We ran PBEsol on Fe4C2AsSe in P-6m2 and found that its mean atomic volume is 10.7 Å^3/atom.
We ran PBEsol on beta-trilithium phosphate in Pmn21 (-2% axial strain in the [100] direction) and found that its longest P bond length in the first coordination shell is 1.555 Å and its avg. transverse strain ε_T is 0.583 %.
When wurtzite zinc(II) sulfide in P63mc is calculated with Stillinger-Weber (force field), the lowest q = 0 optical phonon frequency ν_opt (minus sign if imaginary) is 84.96 1/cm.
When double perovskite cesium sodium scandium chloride is calculated with r2SCAN, the Poisson's ratio (Hill) is 0.251, the longitudinal sound speed in the polycrystalline material is 3.645 km/s, the polycrystalline transverse sound velocity is 2.103 km/s and the elastic Debye temperature θ_D is 226.2 K.
We ran r2SCAN on BaLa2Ir in R-3m and found that its mean atomic volume is 41.4 Å^3/atom.
When tetragonal MgIr2Ga2 in P4/mbm (at p = 1.5 GPa) is calculated with HSE12s, the density of states within about 0.2 eV of the Fermi energy is 0.201 states/eV per atom.
We ran N12 on trigonal SrLaZn2Si2 in P-3m1 and found that its density of states within about 0.4 eV of the Fermi energy is 0.441 states/eV per atom.
When tetragonal Sn4HgSe5 in I4/mmm (using the Pb4HgSe5 cell parameters) is calculated with PBEsol, the density of states within about 0.2 eV of the Fermi energy is 0.276 states/eV per atom.